DFT results

Task: estimate the SCAN+rVV10 result for monoclinic TiHf<sub>5</sub>N<sub>5</sub> (C2/m, #12).
Answer: density of states N(E) averaged over approximately E<sub>F</sub> ± 0.4 eV 0.376 states/eV per atom

Task: estimate the PBEsol result for the (001) surface plane of cubic AlMo (Fd-3m, #227) (slab thickness = 9.3 Å).
Answer: WF 4.04 eV

Q: What does PBEsol give for tetragonal NiZrHf<sub>2</sub> (P4/mmm, #123)?
A: The mean atomic volume is 18.5 Å3/atom.

Task: estimate the PBEsol result for the (010) surface plane of orthorhombic Bi<sub>3</sub>La<sub>7</sub>N<sub>2</sub> (Cmmm, #65) (slab thickness = 12.7 Å).
Answer: surface energy per unit area 0.35 J m-2

Q: What does HSE06 give for a (11-20) film of TiTaZnC (about 9 Å thick (on the ordered crystal's own axes), with Zr for the outermost Ti)?
A: The calculated energy gap is 0.00 eV.

Q: What does WC give for triclinic Mn<sub>2</sub>MgP<sub>2</sub>O<sub>8</sub>F<sub>2</sub> (P-1, #2)?
A: The largest local spin magnetic moment μ<sub>spin</sub> is 3.550 Bohr magnetons.

Task: estimate the PBEsol result for Ge substituting for C (site 3 of 5) in WTi2Si2C5 (R3m) (1 in 20).
Answer: energy of substitution 2.95 eV

Task: estimate the PBEsol result for orthorhombic Ni<sub>5</sub>Mn<sub>2</sub>Ge (Pbam, #55).
Answer: lattice constant a 5.005 angstrom, b-axis lattice constant 9.942 angstrom and c lattice constant 3.634 angstrom

Task: estimate the HSE12s+SOC result for the (010) surface plane of monoclinic Bi<sub>2</sub>ZnO<sub>4</sub> (C2/m, #12) (slab thickness = 8.5 Å).
Answer: IP 6.01 eV

Q: What does BLYP give for Cd substituting for Al in In2Al (C2/c) (1 in 8) (remark: doubtful)?
A: The density of states N(E) averaged over approximately E<sub>F</sub> ± 0.4 eV is 0.406 states/eV per atom.

Q: What does HSE06 give for the (010) surface plane of monoclinic Sr<sub>6</sub>SeTe<sub>5</sub> (C2/m, #12) (slab thickness = 20.8 Å)?
A: The nearest-neighbor distance averaged over all atoms is 3.229 angstrom, the film thickness (nucleus to nucleus) is 18.89 angstrom and the minimum interatomic distance is 3.056 angstrom.

Task: estimate the LDA result for trigonal Co<sub>2</sub>RhMo (P3m1, #156).
Answer: magnetization M 0.70 μB/atom

Q: What does r²SCAN+SOC give for a neutral native titanium interstitial (Ti<sub>i</sub>) in rhombohedral Zr<sub>2</sub>Ti<sub>4</sub>C<sub>5</sub> (R-3m, #166) (33-atom supercell, referenced to the pure elements) (remark: doubtful: it includes the strain energy of another functional's geometry)?
A: The formation enthalpy is 1.96 eV.

Task: estimate the rVV10 result for monoclinic AsSBr (P2<sub>1</sub>/m, #11) (remark: without LO-TO splitting).
Answer: highest optical phonon frequency at Γ 310 cm^-1

Q: What does r2SCAN give for a substitutional lead impurity at the indium site (Pb<sub>In</sub>) (site 2 of 2) in rhombohedral InTlBr<sub>3</sub> (R3, #146) (on 1 of 6 sublattice sites) (remark: doubtful: the moment doesn't fit the electron count, so bands are partly filled on this k-mesh)?
A: The net magnetic moment of the simulation cell (spin only) is 0.556 Bohr magnetons and the largest local spin magnetic moment μ<sub>spin</sub> is 0.144 Bohr magnetons.

Task: estimate the r2SCAN result for a neutral tin-site vacancy (V<sub>Sn</sub>) in hexagonal SnFe<sub>3</sub>Ta<sub>2</sub> (P6<sub>3</sub>/mmc, #194) (36-atom supercell, referenced to the pure elements).
Answer: formation enthalpy 2.47 eV